Computed values

Within r2SCAN+rVV10//rev-vdW-DF2, the H-transfer step from adsorbed CHCH₂CHC to the Ir(211) surface, CHCH₂CHC* → CCH₂CHC* + H* (remark: not checked against measurements) is found to have a reaction energy E_rxn, non-interacting separate adsorbates of -0.82 eV.
Within rev-vdW-DF2, MeSO3H adsorbed on TiN(111), with a full layer of O in the places of the next N (not dissociated, surface concentration 1.08E14 cm-2) (remark: an idealized termination; at best metastable, as a reacted form is lower in r2SCAN+rVV10; a bond of the surface opens) is found to have a shortest O_ads–Ti_surf bond distance of 1.99 Å.
interstitial N at the metastable form of the coincidence interface of C54 TiSi2(001) with N-terminated TiN(111) (one solute atom per 1.38 nm², matched at 7:19 surface cells, rotated by 4.2°, TiN strained by -3.1% and -3.6%, with a the shortest axis and c the longest) was studied in r2SCAN (remark: not checked against measurements; an idealized interface, with no sites tried inside the TiN; the clean interface may be only metastable), where its segregation energy of the most favorable segregation site, with respect to an interstitial site in bulk TiSi₂ (negative for binding) equals -1.80 eV.
Within LAK with a full core hole on r2SCAN geometries, an O atom (neighbours Ga at 1.85 Å (which has 4 O), Ga at 1.91 Å (5 O), Ga at 1.92 Å (4 O)) in amorphous InGaZnO₄ with a low mass density of 5.24 g cm⁻³ (melt-quench model no. 2, without defects, 1 eV smearing, energy calibration from the experimental ZnO peak position) (remark: such values missed their lab check; a learned potential made the glass) is found to have an E_onset (O K-edge, σ = 0.25 Mb) of 533.05 eV, an O K-edge XAS centroid (528–548 eV) of 538.81 eV, a location of the 1st of 4 maxima in the O K-edge absorption cross-section of 534.8 eV, a position of the 2nd of 4 oxygen K-edge absorption peaks of 536.9 eV, an O K-edge XAS peak energy E_peak (3rd of 4) of 543.2 eV and an O K-edge XAS peak position (4th of 4 peaks) of 546.2 eV.
Within rev-vdW-DF2 on r2SCAN+rVV10 geometries, the reaction Si-H + H2O → Si-OH + H2 of one molecule with one Si-H bond in hydrogenated amorphous silicon carbonitride (SiCN:H) with 39% H (modelled as Si36N22C28H54) (at one 1.5 Å bond picked for a low transition state, with the attacked Si bonded to 1 H, 1 N and 2 C, and the leaving H to 1 Si) (remark: barely checked against measurements; the glass is a bond-switching model; probably about 0.2 eV too low, to judge by coupled cluster on molecules) is found to have a reaction barrier measured from the free molecule and the empty glass of 1.16 eV and an activation energy relative to the molecule's lowest-energy state next to the bond of 1.58 eV.
Within ωB97M-V/SMD//B3LYP-D4 with 12 explicit outer waters, the aqueous equilibrium [Co(H2O)6]³⁺ + C2H2N3⁻ ⇌ [Co(C2H3N3)(OH)(H2O)4]²⁺ + H2O (ligand, in any protonation state: 1,2,4-triazole) (remark: this method missed its lab check; the method's mean absolute error on like measurements is 1.8 log units) is found to have a log₁₀ K_bind (25 °C) of 12.3 and a standard Gibbs free energy of reaction at 25 °C of -70.0 kJ mol⁻¹.
The (110) surface plane of RuSi (Pm3̄m) was studied in optB88-vdW//rev-vdW-DF2 (remark: not checked against measurements), where its surface energy γ equals 1.64 J/m^2.
Pd₁₃Ga₅ (C2/m) (structure optimized with r2SCAN, axes chosen so that a > c > b) was studied in HSE06 + Boltzmann transport with a constant mean free path (remark: the same calculation in r2SCAN missed its lab check), where its single-band carrier concentration at 295 K from the absolute value of the mean RH equals 2.76 ×10²² cm⁻³ and its μH(295 K) per nm of mean free path equals 1.02 cm2/V·s.
Within rev-vdW-DF2, CH₃CH₂O adsorbed on the Ru(0001) surface is found to have a smallest bond length between O of the adsorbate and Ru of the surface of 2.15 Å, a C–H bond length in the adsorbate of 1.10 Å, a carbon–carbon bond length in the adsorbate of 1.51 Å and a C–O bond length in the adsorbate of 1.45 Å.
Al/W co-doped tetragonal Hf₀.₅Zr₀.₅O₂ (P42/nmc) with 6.25% Al and 3.12% W on the cation sites (fully relaxed, single Zr₁₅Hf₁₄Al₂WO₆₄ SQS) was studied in r2SCAN+rVV10 (remark: the tetragonal cell is distorted, and is tetragonal only on average), where its ECN of W equals 5.3, its mean bond distance of W to its bonded neighbours equals 1.890 Å, its ECN of O equals 3.0 and its mean bond distance of O to its bonded neighbours equals 2.089 Å.
Within PBEsol, planar-constrained hexagonal h-ZnO with 4.17% of the cations replaced by Mg (fully relaxed, single Zn₄₆Mg₂O₄₈ SQS) (remark: not checked against measurements) is found to have a relative energy (wurtzite phase = 0) of 113.8 meV per formula unit.
polar orthorhombic (Pca21) Hf₀.₅Zr₀.₅O₂ with Ga on 6.25% of the cation sites and compensating vacancies on 1.56% of the O sites ((111) layer strained biaxially by +1%, random alloy modelled by a single Hf₁₅Zr₁₅Ga₂O₆₃ SQS, no domain walls, long axis as 1 and polarization direction as 3, fluorite taken as the nonpolar reference) was studied in r2SCAN+rVV10 (remark: not checked against measurements), where its second-order elastic constant C11 equals 313 GPa, its second-order elastic constant C22 equals 378 GPa, its second-order elastic constant C33 equals 388 GPa, its second-order elastic constant C23 equals 127 GPa, its second-order elastic constant C13 equals 93 GPa and its second-order elastic constant C12 equals 118 GPa.